DFT results

Compound & Symmetry & System & Theory & Remark & Result \\
\hline
InGa4P2As3 & R3m, No. 160 & - & DFT-r2SCAN & - & volume per atom 22.8 Å^3/atom \\
HfNb2Mo3 & Cmmm & on the lattice of TiNb2Mo3 & DFT-r2SCAN & without LO-TO splitting & highest Γ-point phonon frequency 249 cm⁻¹ \\
Fe2Mn3Ni & C2/m & on the lattice of Fe2Pd3Ni & PET-OMat-S (machine-learned potential) & - & lowest zone-center optical phonon frequency (negative if imaginary) 127.5 cm⁻¹ \\
AuInTe2 & P1 & - & DFT-HSE06 & - & computed minimum direct band gap 1.694 eV; hole effective mass (harmonic mean over directions) 0.488 mₑ; shear modulus (VRH average) 8.87 GPa; Young's modulus E in the Hill approximation 22.27 GPa; VRH Poisson's ratio 0.256; polycrystalline longitudinal sound velocity 1.955 km/s \\